Computed values

At the LAK on r2SCAN geometries level, a Ga atom (bonded to 4 O at 1.83 to 1.88 Å) (the lower in coupling of 2 such) in amorphous multicomponent oxide with In, Ga and Zn cations in a mole ratio of 1:2:1 (defect-free, quenched sample 6) (remark: such values missed their lab check; a learned potential made the glass) shows a ⁷¹Ga NMR quadrupolar coupling parameter C_Q of -9.6 MHz.